{"compound": "non-crystalline In–Ga–Zn oxide with [In]:[Ga]:[Zn] = 3:2:1", "system": "Ga atom (bonded to 4 O at 1.82 to 1.85 Å), undefected host, quenched structure no. 6", "method": "r2SCAN with semicore states", "remark": "such values missed their lab check; a learned potential made the glass", "⁷¹Ga C_Q [MHz]": 17.3}
{"compound": "the aqueous cleavage of the Zr-O bond of Zr(OH)3-OZr(OH)3 (a cluster model of ZrO2) by water", "system": "no further explicit waters, etchant at 1 mol/L, hydrolysis", "method": "ωB97M-V/SMD//B3LYP-D4", "remark": "this method missed its lab check; the change with temperature is unreliable; the metal has fewer neighbors than in many solids, so may react far more easily than its film; the metal may hold too few waters; ωB97M-V's barriers on metals are below measured ones; forms with a further bridge, which can be much lower, were left out", "ΔG‡ at 80 °C (maximum rise in G from the reactants or any prior minimum) [kJ mol⁻¹]": 55.7, "log10 of the reaction rate per bond in 1/s from the Eyring equation for pure water at 80 °C": 4.6, "ΔG‡ at 160 °C (maximum rise in G from the reactants or any prior minimum) [kJ mol⁻¹]": 57.8, "log10 of the reaction rate per bond in 1/s from the Eyring equation for pure water at 160 °C": 6.0}
{"compound": "a-In-Ga-O (cation ratio In:Ga = 1:5)", "system": "Ga atom (bonded to 5 O; 3.04 Å from the defect) at interstitial H (charge +1; as a hydroxyl; nearest metals Ga at 2.4 Å, Ga at 2.5 Å, Ga at 2.6 Å, Ga at 3.0 Å and Ga at 3.4 Å)", "method": "LAK on r2SCAN geometries", "remark": "such values missed their lab check; a learned potential made the glass", "⁷¹Ga C_Q [MHz]": 15.9}
{"compound": "adsorbate-free MgO(100)", "system": "ordered monolayer of the sulfonic acid C18H38O3S (R-SO3H → RSO3* + H*, R = octadecyl, H* on a surface anion)", "method": "optB88-vdW on rev-vdW-DF2 geometries", "remark": "this kind of calculation missed its lab check", "coverage Γ of lowest E per molecule (tested at 3.25, 3.79 and 4.55) [molecules/nm²]": 4.55}
{"compound": "the reaction Co(CO)3(NO)* → Co(CO)3* + NO* on Si-terminated CoSi2(111) precovered with 2.7 N(CH3)2 per nm²", "system": "1.12 nm² cell", "method": "rev-vdW-DF2", "remark": "this method missed its lab check on clean surfaces' barriers; any barrier to entering the layer is left out; DFT didn't follow the whole path", "transition-state energy referenced to the vapor-phase reactant [eV]": -0.33}
{"compound": "magnesium in place of an tantalum atom in amorphous TaB2", "system": "site-averaged", "method": "r2SCAN meta-GGA", "remark": "not checked against measurements; a learned potential made the glass; sites were chosen for an easy hop of the host's atom", "Eb(solute–V_Ta), neighbouring pair, positive for attraction [eV]": 0.09, "jump barrier into an adjacent tantalum vacancy [eV]": 0.79, "difference in vacancy-mediated diffusion activation energy from Ta self-diffusion, taken as barrier difference less vacancy binding energy [eV]": -1.46}
{"compound": "a single Ti adatom on bare wurtzite ZnO(10-10)", "method": "DFT (PBEsol)", "remark": "the same calculation in r2SCAN+rVV10 missed its lab check on metal adatoms; a lower site may have been missed; the adatom is metastable, as it's lower once it enters or rearranges the surface", "adatom adsorption energy, E_ads = E(slab+atom) − E(slab) − E(atom) [eV]": -5.019}
{"compound": "iridium dioxide", "space_group": "P4_2/mnm", "system": "rutile-type, (110)[001] shear, all other stress components relaxed", "method": "r2SCAN meta-GGA", "remark": "this method missed its lab check; in r2SCAN an instability sets in before the peak", "ideal shear strength (first maximum of the true stress) [GPa]": 32.3, "ratio of ideal shear strength to shear modulus": 0.275}
{"compound": "gas-phase reaction between Cu(acac)2 and SiH2I2 that forms Cu(acac)I and SiH2IOC(CH3)(CHC(CH3)(O))", "system": "acac: acetylacetonate", "method": "ωB97X-D3(BJ)", "ΔS_rxn at 298 K and 1 bar [J/(mol K)]": 18.7, "ΔZPE of reaction [kJ mol⁻¹]": 3.2}
{"compound": "slab model of the orthorhombic Pca21 ZrO2 (111) surface (free-standing, 6 cation layers)", "system": "polar axis c, with 1 × (OH⁻ added on the positive face and H⁺ added on the negative face), doped with 2 N for O and 1 O vacancy per 46 Å² cell, dopants in the outermost cation layer at the polarization's negative face", "method": "r2SCAN+rVV10", "remark": "not checked against measurements; includes a lasting rearrangement of the host", "shortest distance from O vacancy to N [Å]": 3.00, "N–N NN distance [Å]": 3.54, "average change in the vectors between bonded atoms far from any dopant [Å]": 0.01}
{"compound": "W-doped Σ7 (321)[-111] symmetric tilt grain boundary of fcc Rh", "system": "1.23 solutes per nm² of boundary", "method": "RPBE", "remark": "the same calculation in r2SCAN missed its lab check; the solute's site lies off the boundary plane", "segregation energy at the most stable site, relative to the most stable site in bulk Rh (negative = bound) [eV]": -0.02}
{"compound": "polar orthorhombic (Pca21) ZrO2 with Ga on 12.5% of the cation sites and compensating vacancies on 3.12% of the O sites", "system": "(111) film, biaxial strain ε = 0%, one quasi-random cation arrangement in a Zr28Ga4O62 cell", "method": "r2SCAN+rVV10", "remark": "the polar phase is strongly distorted", "effective coordination number around Ga": 5.1, "average bond length of Ga [Å]": 1.957, "effective coordination number around Zr": 6.3, "average bond length of Zr [Å]": 2.130, "effective coordination number around O": 3.2, "average bond length of O [Å]": 2.106}
{"compound": "amorphous Ga-Zn oxide (Ga:Zn = 5:1)", "system": "H atom (neighbours Ga at 1.62 Å (which has 4 O); nearest O at 2.43 and 2.50 Å) at interstitial H (charge -1; as H on metal; nearest metals Ga at 1.6 Å, Ga at 2.3 Å, Ga at 2.8 Å, Ga at 2.9 Å and Zn at 3.0 Å)", "method": "LAK on r2SCAN geometries", "remark": "such values missed their lab check, which had only other elements; a learned potential made the glass; usually not the lowest form at this charge", "electric quadrupole coupling constant C_Q of the ²H nucleus [MHz]": 0.068, "EFG asymmetry parameter η": 0.07}
{"compound": "6-atom Nb nanocluster on a single-layer 1T-HfS2 nanosheet", "system": "energetically best arrangement flat on the substrate", "method": "r2SCAN+rVV10", "shortest Nb-Nb distance in the cluster [Å]": 2.50, "shortest interatomic distance to S in the surface [Å]": 2.36, "total Bader charge of the cluster [e]": 3.83, "cluster net spin magnetic moment from Hirshfeld analysis [μ_B]": 1.4, "E_adh, frozen free-cluster reference (positive = bound) [eV]": 13.79}
{"compound": "non-crystalline In–Ga–Zn oxide with [In]:[Ga]:[Zn] = 1:4:1", "system": "102 O atoms, undefected host, quenched structure no. 3", "method": "r2SCAN meta-GGA", "remark": "not checked against measurements; a learned potential made the glass", "mean initial-state 1s binding energy of the 17 O atoms bound to 2 Ga and 1 Zn minus that of all O atoms [eV]": 0.03, "initial-state O 1s core-level shift (CLS) from the mean binding energy of all O sites, averaged over the 23 with 3 Ga nearest neighbours [eV]": 0.05, "mean initial-state 1s binding energy of the 3 O atoms bound to 3 Ga and 1 Zn minus that of all O atoms [eV]": 0.31, "mean initial-state 1s binding energy of the 3 O atoms bound to 1 Ga and 2 Zn minus that of all O atoms [eV]": -0.27, "mean initial-state 1s binding energy of the 5 O atoms bound to 2 In and 1 Ga minus that of all O atoms [eV]": -0.21, "mean initial-state 1s binding energy of the 3 O atoms bound to 2 In and 2 Ga minus that of all O atoms [eV]": -0.04}
{"compound": "VN", "space_group": "P-6m2", "system": "Mg on V's site, rich limits set by the pure elements or spontaneous vacancies, ignoring other compounds", "method": "optB86b-vdW on r2SCAN geometries", "remark": "not checked against measurements; a structure wasn't relaxed in its final electronic state", "dissolution energy of Mg from bulk Mg (V-rich) [eV]": 3.16, "dissolution energy of Mg from bulk Mg (N-rich) [eV]": 0.42}
{"compound": "WOF4 adsorbed on Si-terminated tetragonal WSi2(112) precovered with 18.5 W per nm²", "system": "1.24 nm² cell", "method": "rev-vdW-DF2", "remark": "an adsorbed state may be short-lived; it may split as it lands; the layer is metastable", "sum of net atomic Bader charges over the adsorbate [e]": -1.75, "ΔΦ_ads [eV]": 0.70, "maximum harmonic vibrational wavenumber of the adsorbate [cm⁻¹]": 674}
{"compound": "4H-carborundum", "system": "Si-site Rh, 4H polytype, charge -1, spin 1, on the hexagonal site of Si, about Cs symmetry, nucleus: Si with 4 C at 1.84 to 1.90 Å, 3.1 Å from the atom with the most spin, mean of 2 alike", "method": "HSE06 hybrid DFT", "remark": "the ground state is unsure", "local spin population from Voronoi analysis [electrons]": 0.031, "atomic s spin population ρs (PAW sphere) [electrons]": 0.002, "site-projected net spin of p character (PAW sphere) [electrons]": 0.002, "Nd↑ − Nd↓ in the atom's PAW sphere [electrons]": 0.008}
{"compound": "gaseous Zr(NEt2)2", "system": "name: bis(diethylamido)zirconium", "method": "G0W0@ωB97X-D3(BJ)//ωB97X-D3(BJ)", "remark": "not checked against measurements; a ground state's spin is unsure; spin-contaminated", "BE of occupied level 7 (levels counted from the highest, degeneracies grouped) [eV]": 12.2, "BE of occupied level 8 (levels counted from the highest, degeneracies grouped) [eV]": 12.6, "BE of occupied level 9 (levels counted from the highest, degeneracies grouped) [eV]": 13.1, "BE of occupied level 10 (levels counted from the highest, degeneracies grouped) [eV]": 13.3, "BE of occupied level 11 (levels counted from the highest, degeneracies grouped) [eV]": 13.7, "BE of occupied level 12 (levels counted from the highest, degeneracies grouped) [eV]": 14.2}
{"compound": "a-In-Ga-O (cation ratio In:Ga = 2:1)", "system": "In atom (neighbours O at 2.09, 2.12, 2.13, 2.18 and 2.21 Å; nearest metal Ga at 3.02 Å), undefected host, quenched structure no. 7", "method": "r2SCAN ΔSCF", "remark": "not checked against measurements; a learned potential made the glass", "In 3d BE shift vs. mean In BE of the defect-free film [eV]": 0.14}
{"compound": "a-In-Ga-O (cation ratio In:Ga = 1:1)", "system": "O atom (of a hydroxyl; neighbours In at 2.09 Å (which has 6 O), In at 2.23 Å (5 O); H at 0.980 Å; 0.98 Å from the defect) at interstitial H (charge -1; as a hydroxyl; nearest metals Ga at 2.4 Å, In at 2.5 Å, In at 2.6 Å, Ga at 2.6 Å and Ga at 2.8 Å)", "method": "HSE06 on r2SCAN geometries", "remark": "such values missed their lab check; a learned potential made the glass; it may ionize in a larger cell; metals trap two of the electrons, and in HSE06 such forms are almost never as stable as charge +1; includes a lasting rearrangement of the glass; the sign means little, as η is near 1", "NQCC C_Q for ¹⁷O [MHz]": 4.81, "EFG asymmetry parameter η": 0.88}
{"compound": "HfO2", "space_group": "Pca21", "system": "Sc on Hf's site next to a vacancy of O, charge +2, spin 1/2, on the O site with 3 Hf at a mean 2.10 Å, about C1 symmetry, nucleus: Hf with 7 O at 2.09 to 2.20 Å, 2.15 Å from the atom with the most spin", "method": "r2SCAN on HSE06 geometries", "remark": "the electron may be partly the host's own; the isotropic part lacks core polarization", "isotropic hyperfine coupling constant of ¹⁷⁷Hf [MHz]": -19.1, "axial part (A∥ − A_iso)/2 of the ¹⁷⁷Hf hyperfine tensor [MHz]": -0.74}
{"compound": "hydroxylated hexagonal La2O3(0001), with 10.0 OH per nm²", "system": "Al atom (in C4H10AlO; bonded to O and C, and to 2 O of the surface) of the adsorbed product of the step O-H* + AlMe2(OiPr) → O-AlMe(OiPr)* + CH4, coverage 0.83 per nm²", "method": "r2SCAN ΔSCF on r2SCAN+rVV10 geometries", "remark": "not checked against measurements; one of several forms of this termination; the surface is metastable, as it has a lower form; the product may have lower forms; a little less sure, as it converged slowly", "Al 2p3/2 core-electron binding energy shift (ΔCEBE) from Al attached to O and 2 C in gaseous (CH3)2AlOCH(CH3)2 [eV]": -2.63, "final-state relaxation contribution to the Al 2p3/2 core-level shift, referenced to Al bonded to O and 2 C in the free AlMe2(OiPr) molecule [eV]": -1.20}
{"compound": "a-In-Ga-O (cation ratio In:Ga = 1:2)", "system": "In atom (bonded to 5 O; 2.95 Å from the defect) at interstitial H (charge -1; as H on metal; nearest metals In at 1.8 Å, Ga at 2.3 Å, Ga at 2.5 Å, In at 3.0 Å and In at 3.1 Å)", "method": "r2SCAN meta-GGA", "remark": "such values missed their lab check, which had only other elements; a learned potential made the glass; usually not the lowest form at this charge; the sign means little, as η is near 1", "QCC C_Q for In-115 [MHz]": 307, "EFG asymmetry parameter η": 0.91}